Formula	Symmetry	Method	Computed band gap [eV]
trigonal Be3ZnS3Se	P3m1	DFT-HSE06	4.02